crystal & symmetry & functional & cell volume per atom [A^3/atom] \\
\hline
K2RaPtO4 & I-4m2 & r2SCAN & 18.2 \\
K2NaMgBr5 & Cmc21 & r2SCAN+rVV10 & 29.7 \\